DFT results

A15 InNb3 (r2SCAN-relaxed structure) was studied in r2SCAN + Boltzmann transport with a constant relaxation time (remark: this method missed its lab check on Hall coefficients for a constant mean free path; the lattice has imaginary phonons at 295 K in one or more functionals; the mean Hall coefficient's sign depends on the scattering that is assumed), where its ordinary R_H at 295 K (low-field limit, negative if electron-like) equals 0.766 ×10⁻¹⁰ m³/C.

AlCTa2 MAX phase (r2SCAN-relaxed structure) was studied in HSE06 + Boltzmann transport with a constant relaxation time (remark: the same calculation in r2SCAN missed its lab check on Hall coefficients for a constant mean free path; so anisotropic that a polycrystal's value can lie far from the mean), where its normal Hall coefficient at 295 K (low field along a, negative for n-type conduction) equals -4.58 ×10⁻¹⁰ m³/C, its 295 K low-field ordinary Hall coefficient (B along c, electrons negative, holes positive) equals -0.392 ×10⁻¹⁰ m³/C and its orientationally averaged weak-field ordinary Hall coefficient at 295 K equals -3.18 ×10⁻¹⁰ m³/C.

Within LAK + Boltzmann transport with a constant mean free path, Lu3Pd4 (R-3) (r2SCAN-relaxed structure) (remark: the same calculation in r2SCAN missed its lab check; the mean Hall coefficient's sign depends on the scattering that is assumed) is found to have a normal Hall coefficient at 295 K (low field along a, negative for n-type conduction) of 2.45 ×10⁻¹⁰ m³/C, a 295 K low-field ordinary Hall coefficient (B along c, electrons negative, holes positive) of 0.656 ×10⁻¹⁰ m³/C and an orientationally averaged weak-field ordinary Hall coefficient at 295 K of 1.85 ×10⁻¹⁰ m³/C.

Within LAK + Boltzmann transport with a constant relaxation time, Ca6Cu2Sn7 (C2/m) (relaxed using the r2SCAN functional, b the shortest axis and a the longest) (remark: the same calculation in r2SCAN missed its lab check on Hall coefficients for a constant mean free path; so anisotropic that a polycrystal's value can lie far from the mean) is found to have an orientationally averaged weak-field ordinary Hall coefficient at 295 K of 6.74 ×10⁻¹⁰ m³/C.